{"compound": "tetragonal NaCsO", "space_group": "P4/nmm, no. 129", "method": "DFT-r2SCAN", "electron effective mass [mₑ]": 0.43}
{"compound": "rhombohedral CrInO3", "space_group": "R-3, no. 148", "method": "r²SCAN+U+rVV10", "electron effective mass [mₑ]": 0.37}